manganese at the coincidence-lattice interface of iridium (111) with the nitrogen-terminated (0001) face of WC-type TaN, Γ = 1/1.02 atoms/nm², 16:13 interface supercell, twisted by 13.9°, TaN lattice strained 2.7% and 2.7%; PBEsol (remark: the same calculation in r2SCAN missed its lab check; an idealized interface, with no sites tried inside the TaN; the fracture surfaces are metastable); Rice-Wang change in the work of separation per solute atom (negative if embrittling) (solute on the Ir fracture surface): -0.61 eV